DFT results

As measured, bulk Mo3Al (A15, Pm-3n) has a band gap of 0 eV (a metal, no gap). the (010) Mo₃Al surface (Immm, no. 71) (6.6 Å film) was studied in revPBE, where its calculated band gap equals 0.00 eV.